Simulation summary

With DFT (r2SCAN), we obtain for monoclinic BaVS₃ (Cc) (temperature: 600 K) a median speed of heat-carrying phonons along the lowest-κ direction of 1.5 km/s and a median τ of heat-carrying phonons along the direction of lowest κ of 3.7 ps.
With r2SCAN+rVV10, we obtain for triclinic GaS₂ (P1̄) (temperature: 600 K) a median speed of heat-carrying phonons along the lowest-κ direction of 1.0 km/s and a median τ of heat-carrying phonons along the direction of lowest κ of 10 ps.
Calculations on AgIn3P2Se2 (P-4m2) (at 300 K) with r2SCAN+rVV10 yield a v_median of heat carriers along the axis of largest κ of 1.1 km/s and a median relaxation time τ of the heat carriers in the direction of maximum thermal conductivity of 7.9 ps.
Calculations on Au2O3 (Fdd2) (at 300 K) with DFT (r2SCAN) yield a v_median of heat carriers along the axis of largest κ of 1.8 km/s and a median relaxation time τ of the heat carriers in the direction of maximum thermal conductivity of 54 ps.
With r2SCAN+rVV10, we obtain for GaS (C2/m) (at 600 K) a v_median of heat carriers along the axis of largest κ of 1.8 km/s and a median relaxation time τ of the heat carriers in the direction of maximum thermal conductivity of 11 ps.
Calculations on orthorhombic Bi₂SiO₅ (Cmc2₁) (temperature: 300 K) with DFT (r2SCAN) yield a median speed of heat-carrying phonons along the lowest-κ direction of 1.3 km/s and a median τ of heat-carrying phonons along the direction of lowest κ of 7.0 ps.
With r2SCAN+rVV10, we obtain for Cu2CrSe4 (I-42m) (at 600 K) a v_median of heat carriers along the axis of largest κ of 1.4 km/s and a median relaxation time τ of the heat carriers in the direction of maximum thermal conductivity of 9.4 ps.
With r2SCAN+U, we obtain for orthorhombic SrV₂O₅ (Pmmn) (temperature: 300 K) a median speed of heat-carrying phonons along the lowest-κ direction of 2.2 km/s and a median τ of heat-carrying phonons along the direction of lowest κ of 11 ps.
With DFT (r2SCAN), we obtain for hexagonal TaRu₃ (P6̄m2) (temperature: 300 K) a v_median of heat carriers along the axis of largest κ of 1.8 km/s and a median relaxation time τ of the heat carriers in the direction of maximum thermal conductivity of 6.5 ps.
Calculations on orthorhombic K₂ZnSiSe₄ (Fddd) (temperature: 300 K) with r2SCAN+rVV10 yield a median speed of heat-carrying phonons along the lowest-κ direction of 0.97 km/s and a median τ of heat-carrying phonons along the direction of lowest κ of 5.0 ps.
Calculations on KBS2O8 (P4/ncc) (at 300 K) with DFT (r2SCAN) yield a v_median of heat carriers along the axis of largest κ of 2.9 km/s and a median relaxation time τ of the heat carriers in the direction of maximum thermal conductivity of 2.9 ps.
Calculations on orthorhombic MnGaSe₃ (Cmc2₁) (temperature: 300 K) with r2SCAN+rVV10 yield a v_median of heat carriers along the axis of largest κ of 1.5 km/s and a median relaxation time τ of the heat carriers in the direction of maximum thermal conductivity of 11 ps.
With DFT (r2SCAN), we obtain for RuO2F (Pnna) (at 600 K) a v_median of heat carriers along the axis of largest κ of 2.5 km/s and a median relaxation time τ of the heat carriers in the direction of maximum thermal conductivity of 6.5 ps.
Calculations on BaSc2S4 (Pnma) (at 300 K) with DFT (r2SCAN) yield a median speed of heat-carrying phonons along the lowest-κ direction of 2.4 km/s and a median τ of heat-carrying phonons along the direction of lowest κ of 20 ps.
Calculations on tetragonal CoCrS₂ (P4̄m2) (temperature: 300 K) with r2SCAN+rVV10 yield a median speed of heat-carrying phonons along the lowest-κ direction of 1.1 km/s and a median τ of heat-carrying phonons along the direction of lowest κ of 54 ps.
With r2SCAN+rVV10, we obtain for monoclinic BiScS₃ (P2₁/m) (temperature: 600 K) a v_median of heat carriers along the axis of largest κ of 1.6 km/s and a median relaxation time τ of the heat carriers in the direction of maximum thermal conductivity of 4.0 ps.